Crystal & Symmetry & Case & Method & Remark & Substitution energy [eV] \\
\hline
As5 Ga6 Sb1 & Pmm2 & Sn_{As} defect (site 2 of 3), 1 in 20 & PET-OMAD-S (machine-learned potential) & - & 1.26 \\
Cd4 Pb3 S5 Se2 & P1 & Sn_{Pb} defect (site 3 of 3), 1 in 6 & GGA-PBEsol & - & 0.18 \\
Cl1 Li1 O2 & - & Br_{Cl} defect in a sheet, 1 in 8 & HSE & - & 0.27 \\
Ba1 Pd2 Sb2 & P4/nmm & Bi_{Sb} defect (4-fold site), 1 in 12 & HSE & - & 0.29 \\
ordered In0.5Ga0.5P0.75Sb0.25 & Pm & Se_{Sb} defect, 1 in 4 & TM & doubtful: it includes the strain energy of another functional's geometry & -1.25 \\
Sc2ZnAl3 & R-3m & Lu substituting for Sc, 1 in 8 & HSE & - & 0.07 \\
Ca1 Ge1 Pt1 & P213 & Ta_{Ca} defect, 1 in 8 & r²SCAN & doubtful: it includes the strain energy of another functional's geometry & 3.37 \\
Sb1 Y1 Zr1 & I4/mmm & Bi_{Sb} defect, 1 in 10 & HSE & doubtful: it includes the strain energy of another functional's geometry & 0.76 \\
Ba2 Bi1 O6 Ta1 & C2/m & As_{Bi} defect, 1 in 4 & LDA & doubtful: it includes the strain energy of another functional's geometry & 0.69 \\
ordered Mg0.4Cd0.6S0.2Te0.8 & Cm & Sb_{Mg} defect, 1 in 6 & GGA-PBEsol & - & 3.17 \\
wolframite-type ScNbO4 & - & P_{O} defect (next to 1 Nb and 2 Sc), 1 in 16 & GGA-PBEsol & - & 7.46 \\
Al4 In1 Sr2 Zn3 & C222 & Ga_{Zn} defect (4-fold site), 1 in 9 & GGA-PBEsol & doubtful & -0.21 \\
α-LiBi & - & Ge_{Bi} defect, 1 in 16 & GGA-PBEsol & - & 0.58 \\
TaW2MoP4 & P3m1 & Bi substituting for W (site 1 of 2), 1 in 8 & r²SCAN & - & 5.38 \\
Ba2YOsO6 & Fm-3m & Hf substituting for Y, 1 in 4 & PET-OMat-S (machine-learned potential) & not the ground state & -0.34 \\
keithconnite (Pd20Te7) & - & Cd_{Pd} defect (site 3 of 4), 1 in 20 & r2SCAN+rVV10 & - & 0.09 \\